According to r²SCAN, beta-MoSi2 [P6222] (-1.2% biaxial strain in the (10-10) plane) has a lowest zone-centre optic mode frequency (negative when imaginary) of 200.7 cm-1.